Q: What does RPBE give for S substituting for Al at the coincidence interface of Al3Sc(111) with Ru(0001) (one solute atom per 0.87 nm², matched at 3:13 surface cells, rotated by 16.1°, Ru strained by 2.7% and 2.7%) (remark: the same calculation in r2SCAN missed its lab check; an idealized interface, with no sites tried inside the Ru; the two sides sheared, so it depends on the coverage; the conductor would break within itself first)?
A: The solute-induced change in the work of separation per solute atom in the Rice-Wang model, solute on the Ru side after fracture (negative = embrittling) is -1.30 eV.

Task: estimate the PBEsol result for Mo at the Cu(111)/β-Si$_{3}$N$_{4}$(0001) coincidence interface (A = 0.50 nm² per solute, coincidence lattice of 9:1 surface meshes, azimuthal rotation 0°, Si$_{3}$N$_{4}$ strained by -0.3% and -0.3%) (remark: the same calculation in r2SCAN missed its lab check; an idealized interface, with no sites tried inside the Si3N4; the conductor would break within itself first; the fracture surfaces are metastable; includes a transfer of charge that parted faces wouldn't have).
Answer: solute-induced change in the work of separation per solute atom in the Rice-Wang model, solute on the Si$_{3}$N$_{4}$ side after fracture (negative = embrittling) -0.27 eV

Task: estimate the r2SCAN result for B-doped Rh Σ5 (310)[001] symmetric tilt grain boundary (fcc) (one solute per 0.91 nm² of boundary area) (remark: only its sign was checked against measurements).
Answer: ΔW$_{sep}$ per solute atom (Rice-Wang), solute at the most stable site of either fracture surface, negative for embrittlement -0.03 eV and ΔW$_{sep}$ per unit area with the solute on its preferred fracture surface, at the most stable site -0.01 J/m2

Task: estimate the RPBE result for substitutional Sb on Si sites at the (110) twin boundary of MnP-type NiSi (one solute per 0.68 nm² of boundary area) (remark: not checked against measurements; the fracture surfaces are metastable).
Answer: Rice-Wang change in work of separation per solute atom, solute left in its as-cleaved position (negative if embrittling) -0.93 eV

Task: estimate the RPBE result for interstitial H at the Σ3 (111)[1-10] symmetric tilt grain boundary in NiAl with the CsCl structure (one solute per 0.57 nm² of boundary area) (remark: not checked against measurements).
Answer: ΔW$_{sep}$ per solute atom (Rice-Wang), solute at the most stable site of either fracture surface, negative for embrittlement -0.53 eV

Task: estimate the PBEsol result for titanium at the Σ13 (320)[001] symmetric tilt boundary of face-centered cubic Cu (one solute per 0.69 nm² of boundary area) (remark: only its sign in r2SCAN was checked against measurements).
Answer: Rice-Wang change in work of separation per solute atom, solute left in its as-cleaved position (negative if embrittling) 0.87 eV

Task: estimate the r2SCAN result for interstitial H at the (112)[1-10] symmetric tilt grain boundary in θ-CuAl2 (one solute atom per 0.83 nm²) (remark: not checked against measurements; the fracture surfaces are metastable).
Answer: ΔW$_{sep}$ per solute atom (Rice-Wang), solute at the most stable site of either fracture surface, negative for embrittlement -0.71 eV, ΔW$_{sep}$ per unit area with the solute on its preferred fracture surface, at the most stable site -0.14 J/m2 and surface segregation energy from an interstitial site in bulk CuAl$_{2}$, solute at its most stable site on either fracture surface (negative if bound) -0.84 eV

Task: estimate the r2SCAN result for F at the Mo(110)/β-Si$_{3}$N$_{4}$(0001) coincidence interface (A = 1.05 nm² per solute, coincidence lattice of 15:2 surface meshes, azimuthal rotation 19.5°, Si$_{3}$N$_{4}$ strained by 3.6% and 1.5%) (remark: this method missed its lab check; an idealized interface, with no sites tried inside the Si3N4; a lower, rearranged form isn't counted; the fracture surfaces are metastable).
Answer: solute-induced change in the work of separation per solute atom in the Rice-Wang model, solute on the Mo side after fracture (negative = embrittling) -0.80 eV and solute-induced change in work of separation, with the solute on the Mo side after fracture -0.12 J/m2

Q: What does RPBE give for P substituting for Al at the coincidence interface of RuAl(110) with Ti-terminated TiN(111) (one solute atom per 1.64 nm², matched at 13:21 surface cells, rotated by 11.3°, TiN strained by 1.7% and -1.2%) (remark: the same calculation in r2SCAN missed its lab check; an idealized interface, with no sites tried inside the TiN; the conductor would break within itself first)?
A: The solute-induced change in the work of separation per solute atom in the Rice-Wang model, solute on the TiN side after fracture (negative = embrittling) is 1.73 eV.

Task: estimate the r2SCAN result for Ni at the coincidence interface of Mo(110) with Ti-terminated TiN(111) (one solute atom per 0.98 nm², matched at 14:13 surface cells, rotated by 0.8°, TiN strained by 0.2% and -2.7%) (remark: this method missed its lab check; an idealized interface, with no sites tried inside the TiN).
Answer: solute-induced change in the work of separation per solute atom in the Rice-Wang model, solute on the TiN side after fracture (negative = embrittling) -0.21 eV and ΔW$_{sep}$ (solute on the TiN fracture surface) -0.03 J/m2

Task: estimate the rev-vdW-DF2 result for interstitial H at the coincidence interface of B20 CoSi(001) with two sheets of graphene (solute coverage of one atom per 0.77 nm², surface unit cells matched 4:15, relative rotation 15°, 0.8% and -3% strain on graphene) (remark: the same calculation in r2SCAN missed its lab check; an idealized interface, with no sites tried inside the graphene; the interface was relaxed in a higher electronic state).
Answer: solute-induced change in the work of separation per solute atom in the Rice-Wang model, solute on the CoSi side after fracture (negative = embrittling) -0.16 eV

Task: estimate the RPBE result for H at the coincidence interface of Ru(0001) with N-terminated WC-type TaN(0001) (one solute atom per 1.01 nm², matched at 16:13 surface cells, rotated by 13.9°, TaN strained by 2.2% and 2.2%) (remark: the same calculation in r2SCAN missed its lab check; an idealized interface, with no sites tried inside the TaN; the fracture surfaces are metastable).
Answer: solute-induced change in the work of separation per solute atom in the Rice-Wang model, solute on the TaN side after fracture (negative = embrittling) -1.45 eV